Calculated properties

rhombohedral GaAlBi$_{2}$ (space group R3m, #160), (11$\bar{2}$0) slab, 6.7 Å thin film
functional: r²SCAN
surface energy: 0.46 J/m²

PtCu2Ag3 (space group Cm)
functional: r²SCAN
density of states within about 0.4 eV of the Fermi level: 0.306 states/eV per atom
energy of mixing from PtCu5 and PtAg5 in the C2/m structure: 66.67 meV/atom